Relaxed structures from a DFT study of interstitial O near the interface of amorphous Al2O3 on bixbyite In2O3(001)

They can include metastable forms and reference structures, such as a clean host or a free molecule. Learned potentials proposed many of the starting structures, and made any amorphous part.

A periodic cell (Al44In48O139), relaxed in r2SCAN:
231
Lattice="10.1571 0 0 0 10.1571 0 0 0 26.5713" pbc="T T T"
O 9.584 3.177 0.01
O 6.605 4.029 0.142
O 1.951 4.522 0.204
O 3.839 9.478 0.322
In 2.647 7.756 0.934
In 0.097 4.937 1.052
In 7.58 7.713 1.137
In 0.194 9.802 1.08
In 7.886 2.661 1.16
In 2.723 2.835 1.212
In 5.292 5.4 1.164
In 5.274 0.536 1.273
O 9.313 1.213 2.115
O 1.187 6.422 2.136
O 6.299 9.067 2.133
O 4.208 4.028 2.247
O 3.986 6.782 2.283
O 1.707 9.146 2.41
O 3.642 1.337 2.537
O 8.76 4.123 2.494
O 6.747 6.295 2.498
O 9.057 8.627 2.461
O 6.495 1.709 2.642
O 1.375 3.63 2.664
In 7.822 0.096 3.337
In 2.652 5.243 3.312
In 9.982 2.674 3.688
In 0.471 7.742 3.651
In 5.5 7.726 3.651
In 4.907 2.667 3.767
In 2.651 0.148 3.982
In 7.776 5.213 4.042
O 3.993 8.708 4.74
O 1.344 1.7 4.833
O 6.435 3.668 4.829
O 9.092 6.798 4.798
O 6.778 9.17 4.85
O 8.738 1.261 4.872
O 3.647 4.135 4.91
O 1.723 6.348 4.88
O 6.309 6.427 5.228
O 1.24 9.105 5.204
O 4.087 1.322 5.274
O 9.199 4.025 5.264
In 0.147 0.491 6.225
In 2.68 2.701 6.229
In 7.771 2.69 6.231
In 5.214 4.893 6.241
In 0.147 5.579 6.224
In 2.664 7.774 6.213
In 7.745 7.768 6.208
In 5.222 9.956 6.2
O 6.328 1.356 7.178
O 1.262 4.046 7.208
O 4.094 6.438 7.196
O 9.174 9.114 7.173
O 3.634 9.205 7.537
O 1.711 1.279 7.582
O 9.11 1.725 7.646
O 6.794 4.123 7.561
O 8.724 6.358 7.554
O 1.33 6.816 7.646
O 6.404 8.745 7.621
O 4.019 3.661 7.675
In 7.745 0.164 8.401
In 2.678 5.245 8.436
In 0.493 2.705 8.766
In 5.57 2.705 8.778
In 4.857 7.795 8.751
In 9.944 7.787 8.76
In 2.676 0.17 9.104
In 7.763 5.251 9.095
O 6.413 6.834 9.838
O 6.79 1.288 9.941
O 4.01 1.742 9.931
O 9.114 3.673 9.871
O 1.324 8.765 9.882
O 8.718 9.219 9.935
O 1.709 4.135 9.987
O 3.63 6.388 9.966
O 6.364 4.072 10.31
O 9.189 6.442 10.333
O 4.087 9.16 10.313
O 1.249 1.372 10.356
In 5.19 0.543 11.325
In 2.674 2.693 11.349
In 7.787 2.723 11.28
In 0.139 4.891 11.306
In 5.25 5.621 11.286
In 2.677 7.832 11.298
In 7.723 7.802 11.283
In 0.115 10.006 11.303
O 4.133 4.051 12.172
O 6.278 9.147 12.231
O 1.233 6.443 12.34
O 9.181 1.387 12.376
O 6.42 1.83 12.628
O 6.802 6.379 12.615
O 9.091 8.779 12.644
O 8.756 4.134 12.652
O 4.027 6.894 12.686
O 1.682 9.208 12.652
O 3.621 1.326 12.847
O 1.362 3.667 12.763
In 7.672 0.151 13.424
In 2.734 5.289 13.389
In 4.928 2.768 13.846
In 0.4 7.755 13.8
In 9.988 2.755 13.931
In 5.505 7.768 13.936
In 7.881 5.332 14.165
In 2.549 0.093 14.276
O 3.87 4.309 14.824
O 8.927 7.001 14.894
O 6.973 8.984 14.876
O 4.149 9.081 15.01
O 1.07 1.453 15.09
O 6.729 3.597 15.073
O 8.68 1.148 15.193
O 5.798 1.282 15.192
O 2.138 6.322 15.237
O 6.113 6.176 15.267
O 9.36 4.19 15.371
O 1.099 8.947 15.418
Al 7.257 2.027 15.785
Al 7.99 8.098 15.94
Al 4.765 0.194 16.08
Al 10.135 0.205 16.089
Al 6.016 4.747 16.244
O 3.338 1.212 16.304
Al 3.093 4.977 16.292
O 1.635 3.924 16.434
Al 1.725 7.357 16.654
Al 1.907 2.139 16.751
Al 0.082 4.805 16.758
O 9.128 9.082 16.911
O 4.641 4.104 17.149
O 0.184 6.539 17.232
O 7.043 7.634 17.347
O 7.465 4.889 17.378
O 0.594 1.136 17.527
O 7.33 2.097 17.55
O 5.626 9.967 17.539
O 3.003 6.228 17.602
O 1.456 8.597 17.954
Al 9.866 8.131 18.322
Al 8.016 3.506 18.425
O 9.79 3.992 18.377
Al 7.487 6.322 18.388
O 2.423 2.836 18.513
Al 5.865 8.399 18.506
Al 4.151 3.236 18.594
Al 6.528 0.859 18.706
O 4.168 8.179 18.939
Al 0.722 0.725 19.256
Al 3.694 6.404 19.327
O 6.014 6.545 19.293
Al 2.579 8.781 19.288
O 5.005 1.83 19.374
O 8.811 6.958 19.412
Al 1.097 3.595 19.471
O 6.831 9.42 19.577
O 9.74 9.524 19.599
O 2.417 0.314 19.724
O 6.903 3.929 19.706
O 4.217 4.594 19.702
O 7.699 1.454 20.026
O 2.101 7.272 20.058
O 0.266 2.184 20.19
O 1.828 4.733 20.62
Al 5.888 5.306 20.612
Al 8.238 9.861 20.642
Al 3.923 1.018 20.74
Al 6.495 2.572 20.916
O 4.277 6.348 21.197
Al 8.51 6.798 21.211
Al 1.524 6.326 21.404
O 3.083 2.438 21.505
Al 3.622 4.244 21.504
Al 9.328 2.283 21.632
O 5.539 1.224 21.743
O 7.257 5.713 21.707
O 3.728 9.498 21.653
O 5.443 3.939 21.79
O 7.939 8.398 21.776
O 9.989 6.125 21.933
O 9.168 0.546 22.024
O 7.804 2.99 22.068
Al 3.983 7.746 22.3
O 0.256 3.356 22.58
O 2.286 7.299 22.708
Al 1.946 2.767 22.95
O 1.514 0.877 22.979
Al 6.935 4.215 23.075
O 2.84 4.432 23.109
Al 3.014 10.119 23.153
Al 9.957 4.94 23.348
O 5.417 7.53 23.342
Al 7.016 8.271 23.319
Al 10.154 0.046 23.393
Al 5.68 1.173 23.491
O 0.134 8.547 23.959
O 6.855 9.986 23.993
O 3.991 1.08 24.114
O 8.443 4.653 24.126
O 3.872 8.765 24.132
O 6.208 2.681 24.175
O 6.124 5.283 24.225
O 7.993 7.331 24.419
Al 1.701 7.507 24.445
O 0.859 5.808 24.489
O 1.696 2.995 24.714
O 2.494 9.257 24.672
O 9.469 1.011 24.779
Al 4.875 6.334 24.885
Al 2.445 4.764 25.044
Al 7.52 5.744 25.267
O 3.12 6.672 25.289
Al 7.895 0.331 25.38
Al 9.448 7.756 25.409
Al 0.44 2.184 25.609
Al 5.389 3.244 25.627
O 4.231 4.577 25.621
Al 3.24 0.569 25.785
O 6.051 6.757 26.265
O 0.895 8.015 26.296
O 8.607 9.127 26.309
O 1.576 1.087 26.538
O 6.93 1.16 26.532
O 4.269 1.996 26.47
O 8.808 6.315 26.54

A periodic cell (Al44In48O139, charge -1, net moment 1 μB), relaxed in r2SCAN:
231
Lattice="10.1571 0 0 0 10.1571 0 0 0 26.5713" pbc="T T T"
O 4.38 1.966 0.066
O 6.592 4.046 0.187
O 1.983 4.581 0.24
O 3.91 8.98 0.241
O 1.26 1.267 0.301
In 0.069 4.954 1.001
In 2.528 7.632 1.014
In 2.689 2.699 1.096
In 7.497 7.82 1.079
In 5.071 0.371 1.191
In 7.855 2.717 1.235
In 0.156 9.929 1.208
In 5.315 5.324 1.296
O 9.17 1.277 2.219
O 1.088 6.391 2.18
O 6.217 9.066 2.218
O 4.142 3.952 2.266
O 3.934 6.684 2.378
O 8.752 4.17 2.532
O 6.753 6.339 2.511
O 8.988 8.675 2.516
O 1.65 9.087 2.452
O 3.582 1.204 2.564
O 6.41 1.657 2.554
O 1.354 3.563 2.639
In 2.588 5.152 3.309
In 7.711 0.116 3.374
In 4.856 2.584 3.721
In 9.957 2.686 3.704
In 0.39 7.729 3.672
In 5.445 7.695 3.673
In 2.596 0.102 4.02
In 7.74 5.217 4.058
O 6.387 3.629 4.807
O 9.045 6.789 4.844
O 3.95 8.675 4.785
O 8.68 1.247 4.924
O 1.292 1.675 4.865
O 3.601 4.088 4.929
O 1.673 6.309 4.892
O 6.724 9.158 4.908
O 1.188 9.075 5.245
O 4.047 1.297 5.303
O 9.156 4.015 5.296
O 6.27 6.4 5.253
In 0.094 0.479 6.239
In 2.644 2.675 6.236
In 7.724 2.675 6.234
In 5.165 4.851 6.22
In 0.114 5.561 6.237
In 2.624 7.733 6.215
In 7.698 7.757 6.23
In 5.176 9.936 6.224
O 6.285 1.342 7.205
O 1.23 4.029 7.23
O 4.065 6.409 7.209
O 9.134 9.102 7.202
O 1.673 1.262 7.603
O 6.755 4.114 7.565
O 8.694 6.352 7.577
O 3.592 9.174 7.561
O 9.069 1.719 7.679
O 3.982 3.639 7.696
O 1.3 6.795 7.673
O 6.369 8.734 7.659
In 7.711 0.156 8.413
In 2.654 5.227 8.441
In 0.464 2.693 8.772
In 5.543 2.699 8.781
In 4.822 7.774 8.756
In 9.918 7.782 8.767
In 2.653 0.161 9.111
In 7.732 5.245 9.096
O 3.988 1.736 9.944
O 9.095 3.681 9.88
O 6.389 6.83 9.854
O 1.3 8.759 9.896
O 6.769 1.287 9.957
O 1.688 4.129 10.003
O 3.604 6.376 9.982
O 8.696 9.221 9.954
O 6.341 4.07 10.319
O 9.167 6.443 10.348
O 4.067 9.156 10.328
O 1.232 1.371 10.373
In 5.174 0.543 11.326
In 7.773 2.728 11.277
In 0.125 4.899 11.308
In 5.235 5.626 11.293
In 2.661 7.83 11.303
In 7.71 7.804 11.288
In 0.1 10.004 11.307
In 2.657 2.695 11.352
O 4.117 4.058 12.181
O 6.267 9.153 12.235
O 1.221 6.449 12.348
O 9.171 1.395 12.374
O 6.409 1.839 12.626
O 6.792 6.385 12.623
O 8.746 4.14 12.656
O 4.017 6.902 12.694
O 9.085 8.784 12.658
O 1.678 9.216 12.659
O 1.358 3.678 12.775
O 3.614 1.341 12.854
In 7.666 0.168 13.416
In 2.724 5.296 13.399
In 4.925 2.79 13.838
In 0.408 7.769 13.812
In 9.978 2.766 13.928
In 5.498 7.784 13.935
In 7.885 5.351 14.168
In 2.546 0.114 14.276
O 3.902 4.351 14.836
O 8.929 7.018 14.897
O 6.968 9.009 14.866
O 4.153 9.104 15.011
O 1.071 1.483 15.089
O 6.73 3.625 15.061
O 8.683 1.175 15.184
O 5.804 1.314 15.173
O 2.131 6.348 15.227
O 6.119 6.208 15.27
O 9.376 4.215 15.364
O 1.114 8.977 15.419
Al 7.261 2.057 15.773
Al 7.993 8.13 15.923
Al 4.771 0.233 16.063
Al 10.147 0.238 16.086
Al 6.009 4.772 16.232
O 3.342 1.243 16.278
Al 3.116 5.021 16.3
O 1.659 3.962 16.437
Al 0.098 4.837 16.748
Al 1.759 7.389 16.657
Al 1.923 2.172 16.757
O 9.135 9.111 16.885
O 4.648 4.148 17.173
O 0.214 6.565 17.223
O 7.479 4.922 17.341
O 7.046 7.684 17.33
O 0.613 1.161 17.526
O 7.346 2.143 17.531
O 5.665 10.039 17.504
O 3.081 6.311 17.568
O 1.453 8.62 17.954
Al 9.858 8.15 18.292
Al 8.026 3.55 18.407
O 9.801 4.025 18.363
Al 7.445 6.346 18.357
O 2.438 2.869 18.514
Al 5.88 8.487 18.46
Al 4.157 3.305 18.63
Al 6.542 0.921 18.698
O 4.191 8.305 18.911
O 5.916 6.534 19.172
Al 0.73 0.74 19.258
Al 3.844 6.507 19.311
Al 2.574 8.792 19.285
O 5.01 1.883 19.355
O 8.778 6.982 19.363
Al 1.097 3.609 19.465
O 6.851 9.477 19.55
O 9.745 9.533 19.568
O 2.419 0.32 19.73
O 6.888 3.983 19.664
O 4.175 4.667 19.761
O 7.736 1.51 20.001
O 2.189 7.238 20.02
O 0.269 2.206 20.168
Al 5.862 5.383 20.629
Al 8.268 9.894 20.631
O 1.822 4.688 20.657
Al 3.927 0.994 20.776
Al 6.494 2.634 20.862
O 4.497 6.569 21.202
Al 8.524 6.83 21.171
Al 1.538 6.309 21.356
Al 3.597 4.134 21.536
Al 9.309 2.3 21.607
O 3.071 2.373 21.563
O 7.276 5.747 21.634
O 5.573 1.267 21.661
O 7.93 8.416 21.719
O 5.43 3.978 21.757
O 3.67 9.564 21.757
O 9.995 6.149 21.875
O 9.28 0.561 21.97
O 7.778 3.008 22.056
Al 3.981 7.83 22.333
O 0.213 3.377 22.568
O 2.353 7.167 22.649
Al 1.867 2.786 23.022
O 1.547 0.947 23.15
O 2.855 4.344 23.134
Al 6.891 4.252 23.073
Al 3.039 0.087 23.299
Al 9.932 4.972 23.321
Al 7.038 8.42 23.289
Al 5.924 1.245 23.376
Al 10.155 0.09 23.451
O 5.279 8.124 23.602
O 7.189 0.009 23.71
O 0.206 8.577 23.931
O 6.109 5.535 24.034
O 6.151 2.821 24.096
O 8.388 4.766 24.076
O 4.478 0.623 24.157
O 2.922 8.902 24.349
O 0.869 5.775 24.431
Al 1.789 7.483 24.403
O 7.989 7.506 24.435
O 9.441 1.018 24.807
O 1.595 3.021 24.777
Al 2.409 4.71 25.048
Al 4.816 5.952 25.065
Al 4.551 9.19 25.149
Al 7.501 5.905 25.194
O 3.179 6.507 25.162
Al 7.826 0.227 25.397
Al 9.534 7.818 25.417
O 4.264 4.351 25.594
Al 0.336 2.195 25.691
Al 5.487 3.011 25.749
O 6.208 9.529 25.984
O 1.02 7.871 26.164
O 6.973 1.503 26.256
O 5.998 6.64 26.289
O 8.775 9.192 26.394
O 9.448 3.3 26.533
O 8.773 6.405 26.508

A periodic cell (Al44In48O139, net moment 2 μB), relaxed in r2SCAN:
231
Lattice="10.1571 0 0 0 10.1571 0 0 0 26.5713" pbc="T T T"
O 4.437 2.091 0.023
O 6.756 4.232 0.047
O 8.807 6.367 0.005
O 2.184 4.571 0.181
O 1.304 1.252 0.272
O 3.935 9.12 0.271
In 0.2 4.966 1.017
In 2.554 7.7 1.015
In 2.727 2.68 1.106
In 7.573 7.783 1.14
In 5.204 0.529 1.163
In 7.949 2.792 1.212
In 0.172 9.924 1.177
In 5.32 5.388 1.251
O 6.279 9.134 2.128
O 9.23 1.308 2.191
O 4.214 3.994 2.24
O 1.166 6.42 2.158
O 3.967 6.748 2.351
O 1.685 9.126 2.438
O 3.649 1.25 2.536
O 8.809 4.217 2.526
O 6.761 6.354 2.516
O 9.041 8.695 2.516
O 6.474 1.746 2.57
O 1.391 3.621 2.583
In 2.658 5.192 3.311
In 7.764 0.168 3.357
In 4.905 2.636 3.736
In 10.002 2.721 3.699
In 0.441 7.755 3.678
In 5.484 7.757 3.651
In 2.646 0.141 4.001
In 7.771 5.241 4.065
O 1.34 1.714 4.835
O 6.428 3.671 4.818
O 9.082 6.816 4.828
O 3.982 8.711 4.764
O 8.726 1.283 4.907
O 3.641 4.116 4.913
O 1.71 6.34 4.874
O 6.754 9.191 4.859
O 6.297 6.441 5.237
O 1.232 9.113 5.226
O 4.082 1.328 5.282
O 9.197 4.041 5.284
In 0.132 0.505 6.229
In 2.68 2.701 6.236
In 7.763 2.703 6.237
In 5.204 4.891 6.229
In 0.145 5.589 6.237
In 2.657 7.766 6.213
In 7.729 7.785 6.217
In 5.207 9.964 6.215
O 6.318 1.366 7.19
O 1.261 4.051 7.22
O 4.088 6.436 7.201
O 9.163 9.126 7.183
O 3.622 9.203 7.549
O 1.702 1.285 7.588
O 6.785 4.135 7.563
O 8.716 6.372 7.565
O 6.394 8.756 7.634
O 9.101 1.738 7.666
O 4.013 3.666 7.682
O 1.326 6.821 7.657
In 7.738 0.175 8.407
In 2.676 5.247 8.44
In 0.487 2.713 8.77
In 5.564 2.715 8.779
In 4.847 7.798 8.753
In 9.936 7.798 8.762
In 2.668 0.176 9.107
In 7.755 5.261 9.096
O 6.405 6.842 9.844
O 6.785 1.297 9.947
O 4.003 1.75 9.937
O 9.11 3.687 9.878
O 1.316 8.772 9.891
O 8.711 9.229 9.945
O 1.705 4.142 9.998
O 3.623 6.393 9.973
O 6.357 4.081 10.315
O 9.184 6.453 10.341
O 4.078 9.167 10.321
O 1.243 1.379 10.364
In 5.186 0.551 11.322
In 7.783 2.733 11.278
In 0.135 4.903 11.309
In 5.244 5.631 11.287
In 2.67 7.839 11.3
In 7.719 7.81 11.283
In 0.108 10.012 11.305
In 2.666 2.701 11.351
O 4.125 4.063 12.183
O 6.273 9.155 12.231
O 1.229 6.452 12.345
O 9.178 1.396 12.378
O 6.416 1.839 12.624
O 6.797 6.388 12.617
O 8.756 4.142 12.656
O 4.018 6.904 12.691
O 9.087 8.786 12.653
O 1.674 9.214 12.663
O 1.365 3.677 12.779
O 3.612 1.34 12.854
In 7.668 0.161 13.418
In 2.729 5.301 13.398
In 4.923 2.787 13.832
In 0.399 7.761 13.807
In 9.983 2.76 13.929
In 5.5 7.784 13.927
In 7.881 5.343 14.165
In 2.539 0.107 14.277
O 3.911 4.364 14.844
O 8.926 7.008 14.901
O 6.962 9.002 14.872
O 4.142 9.095 15.007
O 1.06 1.46 15.103
O 6.717 3.615 15.053
O 8.672 1.158 15.192
O 5.789 1.306 15.176
O 2.094 6.322 15.24
O 6.125 6.21 15.269
O 9.357 4.191 15.374
O 1.098 8.95 15.438
Al 7.25 2.048 15.768
Al 7.971 8.103 15.93
Al 4.76 0.219 16.061
Al 10.123 0.212 16.095
Al 5.975 4.761 16.211
O 3.332 1.227 16.301
Al 3.087 5.008 16.3
O 1.642 3.936 16.453
Al 1.71 7.378 16.657
Al 1.9 2.141 16.761
Al 0.079 4.814 16.755
O 9.108 9.087 16.906
O 4.628 4.133 17.175
O 7.446 4.901 17.342
O 0.175 6.54 17.251
O 7.025 7.658 17.347
O 0.59 1.128 17.541
O 7.319 2.121 17.532
O 5.64 10.008 17.511
O 3.045 6.29 17.577
O 1.41 8.594 17.982
Al 9.815 8.12 18.318
Al 7.998 3.532 18.397
O 9.775 3.989 18.37
Al 7.414 6.315 18.368
O 2.413 2.825 18.528
Al 5.85 8.458 18.465
Al 4.131 3.265 18.609
Al 6.532 0.885 18.688
O 4.166 8.265 18.933
O 5.89 6.5 19.199
Al 0.703 0.692 19.266
Al 3.811 6.46 19.298
Al 2.548 8.752 19.293
O 4.995 1.858 19.365
O 8.727 6.951 19.41
Al 1.064 3.566 19.462
O 6.813 9.441 19.567
O 9.706 9.497 19.614
O 6.88 3.969 19.677
O 2.4 0.279 19.754
O 4.15 4.618 19.752
O 7.712 1.474 19.996
O 2.169 7.203 20.046
O 0.256 2.157 20.193
Al 5.837 5.327 20.624
O 1.785 4.649 20.66
Al 8.208 9.857 20.659
Al 3.916 0.962 20.756
Al 6.474 2.592 20.846
O 4.441 6.478 21.219
Al 8.458 6.803 21.217
Al 1.485 6.268 21.363
Al 3.577 4.117 21.513
O 3.066 2.332 21.592
Al 9.288 2.27 21.613
O 5.57 1.205 21.652
O 7.204 5.719 21.712
O 5.404 3.922 21.756
O 7.837 8.381 21.794
O 3.663 9.503 21.761
O 9.941 6.115 21.902
O 9.165 0.537 22.025
O 7.763 2.992 22.029
Al 3.907 7.76 22.289
O 0.181 3.357 22.585
O 2.276 7.167 22.663
Al 1.842 2.77 22.995
Al 6.886 4.21 23.049
O 1.457 0.926 23.112
O 2.825 4.362 23.103
Al 2.947 0.066 23.237
Al 9.886 4.944 23.35
Al 5.856 1.207 23.366
Al 6.982 8.3 23.396
Al 10.078 0.072 23.48
O 5.16 7.896 23.683
O 7.079 10.082 23.831
O 0.11 8.552 23.956
O 4.381 0.62 24.1
O 6.182 2.753 24.08
O 8.35 4.688 24.109
O 6.038 5.376 24.129
Al 1.71 7.496 24.417
O 2.801 8.948 24.376
O 0.84 5.755 24.456
O 7.93 7.335 24.487
O 9.407 1.033 24.843
O 1.639 3.008 24.753
Al 2.427 4.736 24.953
Al 4.844 6.295 24.964
Al 4.394 9.271 25.146
O 3.138 6.556 25.17
Al 7.481 5.683 25.391
Al 9.455 7.777 25.439
Al 7.79 0.314 25.49
O 4.386 4.459 25.492
Al 0.382 2.195 25.675
Al 5.662 3.031 25.749
O 6.096 9.416 25.739
O 0.973 7.906 26.196
O 5.981 6.713 26.312
O 6.987 1.581 26.377
O 8.694 9.186 26.394
O 9.574 3.366 26.524

A periodic cell (Al44In48O139), relaxed in r2SCAN:
231
Lattice="10.1571 0 0 0 10.1571 0 0 0 26.5713" pbc="T T T"
O 9.601 3.218 0.025
O 8.84 6.336 -0.002
O 6.436 3.923 0.226
O 1.965 4.506 0.307
O 3.888 9.461 0.362
In 2.704 7.759 0.979
In 0.088 4.941 1.128
In 7.625 7.746 1.149
In 0.238 9.829 1.072
In 7.887 2.657 1.152
In 5.302 0.554 1.269
In 2.717 2.768 1.253
In 5.408 5.388 1.344
O 9.337 1.225 2.118
O 6.324 9.075 2.147
O 1.214 6.43 2.161
O 4.194 4.015 2.268
O 4.032 6.772 2.361
O 1.735 9.162 2.429
O 8.741 4.115 2.513
O 9.092 8.65 2.479
O 3.67 1.321 2.564
O 6.837 6.34 2.566
O 6.512 1.708 2.663
O 1.375 3.62 2.702
In 7.842 0.1 3.342
In 2.664 5.232 3.338
In 9.984 2.66 3.707
In 0.491 7.754 3.667
In 5.534 7.753 3.69
In 4.924 2.657 3.788
In 2.669 0.144 4.011
In 7.808 5.214 4.097
O 6.448 3.67 4.844
O 9.119 6.804 4.824
O 4.011 8.715 4.773
O 8.749 1.257 4.888
O 1.356 1.691 4.852
O 3.662 4.128 4.932
O 1.739 6.347 4.899
O 6.8 9.18 4.873
O 1.255 9.1 5.226
O 4.1 1.323 5.3
O 9.217 4.019 5.288
O 6.325 6.429 5.263
In 0.158 0.485 6.241
In 2.688 2.697 6.244
In 7.78 2.684 6.247
In 0.166 5.58 6.242
In 2.677 7.769 6.232
In 7.76 7.771 6.23
In 5.233 9.955 6.223
In 5.223 4.891 6.258
O 6.338 1.354 7.194
O 1.272 4.041 7.22
O 4.102 6.433 7.213
O 9.187 9.111 7.192
O 1.718 1.275 7.596
O 6.801 4.116 7.571
O 8.735 6.352 7.567
O 6.413 8.744 7.64
O 3.643 9.201 7.556
O 9.117 1.717 7.658
O 4.025 3.657 7.692
O 1.341 6.812 7.666
In 7.753 0.159 8.417
In 2.685 5.237 8.448
In 0.499 2.698 8.774
In 5.571 2.697 8.788
In 4.862 7.791 8.765
In 9.95 7.779 8.776
In 2.678 0.161 9.117
In 7.766 5.244 9.102
O 6.415 6.824 9.844
O 4.011 1.73 9.937
O 9.112 3.662 9.869
O 1.325 8.759 9.896
O 8.72 9.21 9.948
O 6.787 1.275 9.954
O 1.712 4.124 9.992
O 3.631 6.381 9.975
O 6.363 4.062 10.313
O 9.187 6.435 10.342
O 4.087 9.15 10.328
O 1.248 1.361 10.367
In 5.187 0.533 11.337
In 7.779 2.709 11.282
In 0.133 4.878 11.302
In 5.245 5.607 11.286
In 2.677 7.821 11.306
In 7.722 7.794 11.289
In 0.115 9.996 11.314
In 2.675 2.678 11.352
O 4.134 4.033 12.168
O 6.275 9.134 12.241
O 1.227 6.431 12.332
O 9.168 1.371 12.374
O 6.415 1.818 12.645
O 8.742 4.122 12.633
O 6.789 6.37 12.609
O 4.022 6.879 12.69
O 9.089 8.772 12.653
O 1.677 9.187 12.669
O 3.619 1.304 12.848
O 1.349 3.651 12.752
In 7.663 0.135 13.437
In 2.724 5.272 13.369
In 0.398 7.736 13.801
In 4.914 2.743 13.863
In 9.977 2.733 13.909
In 5.503 7.758 13.936
In 7.854 5.314 14.143
In 2.562 0.064 14.284
O 3.814 4.264 14.806
O 8.906 6.986 14.862
O 6.968 8.969 14.894
O 4.15 9.046 15.018
O 1.058 1.413 15.053
O 6.695 3.585 15.086
O 8.667 1.14 15.194
O 5.791 1.249 15.213
O 2.117 6.302 15.221
O 9.307 4.16 15.326
O 6.103 6.17 15.263
O 1.102 8.906 15.453
Al 7.242 2.017 15.788
Al 7.992 8.07 15.946
Al 4.77 0.146 16.103
Al 10.118 0.191 16.067
O 3.332 1.178 16.272
Al 6.017 4.76 16.258
Al 3.042 4.947 16.267
O 1.579 3.891 16.374
Al 1.653 7.316 16.639
Al 1.899 2.115 16.703
Al 0.029 4.785 16.696
O 9.129 9.075 16.908
O 4.616 4.121 17.116
O 0.093 6.513 17.171
O 7.443 4.88 17.398
O 7.081 7.604 17.374
O 0.59 1.119 17.488
O 7.295 2.071 17.556
O 2.857 6.154 17.612
O 5.58 9.9 17.592
O 1.452 8.461 18.038
O 9.742 3.959 18.292
Al 9.845 8.151 18.345
O 2.425 2.843 18.436
Al 7.986 3.48 18.42
Al 7.603 6.315 18.415
Al 4.154 3.215 18.543
Al 5.884 8.306 18.589
Al 6.513 0.825 18.719
O 4.171 8.021 18.996
Al 0.733 0.757 19.218
Al 1.077 3.655 19.324
Al 2.631 8.801 19.279
O 5.008 1.838 19.353
Al 3.331 6.183 19.375
O 6.237 6.61 19.431
O 8.927 6.95 19.451
O 2.453 0.369 19.559
O 6.848 9.421 19.6
O 9.748 9.564 19.577
O 6.943 3.933 19.747
O 4.261 4.55 19.668
O 7.728 1.467 20.037
O 0.302 2.238 20.136
O 1.803 5.055 20.124
O 2.284 7.464 20.422
Al 5.973 5.35 20.645
Al 3.882 1.092 20.715
Al 8.269 9.847 20.653
Al 6.498 2.575 20.93
O 4.305 6.231 21.225
Al 8.592 6.78 21.258
Al 9.279 2.284 21.539
O 3.087 2.545 21.476
Al 3.759 4.281 21.46
O 3.475 9.678 21.587
O 5.515 1.235 21.717
Al 1.653 6.158 21.652
O 5.485 3.956 21.826
O 7.333 5.694 21.789
Al 3.707 7.839 21.774
O 7.987 8.383 21.784
O 9.223 0.555 21.999
O 10.066 6.124 22.015
O 7.775 2.933 22.118
O 0.159 3.415 22.462
O 2.463 4.702 22.619
Al 1.828 2.886 22.805
O 5.011 8.526 22.85
O 2.4 7.359 22.86
O 1.521 1.031 23.01
Al 6.984 4.19 23.14
Al 2.974 0.023 23.195
Al 7.054 8.313 23.322
Al 0.034 0.116 23.411
Al 10.001 4.954 23.418
Al 5.764 1.142 23.462
O 5.522 7.441 23.72
O 0.164 8.618 23.973
O 6.979 10.018 23.988
O 4.137 0.951 24.121
O 6.215 2.673 24.188
O 8.492 4.644 24.195
O 6.178 5.267 24.306
O 8.056 7.356 24.423
Al 1.816 7.721 24.536
O 1.614 3.233 24.586
O 0.871 5.916 24.579
O 2.565 9.349 24.649
O 9.507 1.082 24.792
Al 4.843 6.22 25.002
Al 2.316 4.896 25.209
O 4.088 4.516 25.291
Al 7.575 5.811 25.267
Al 7.965 0.35 25.398
Al 9.525 7.772 25.401
O 3.159 6.769 25.478
Al 0.481 2.275 25.58
Al 5.295 3.23 25.586
Al 3.263 0.467 25.752
O 0.937 8.089 26.34
O 8.659 9.136 26.317
O 6.07 6.669 26.356
O 1.617 1.185 26.515
O 4.237 1.979 26.452
O 6.973 1.126 26.56
